First-principles data

We ran DFT-LDA on the (10-10) surface of Zr2Co3Al (P63/mmc) (8.7 Å film) (remark: doubtful: it includes the strain energy of another functional's geometry) and found that its surface energy is 2.7 J/m2.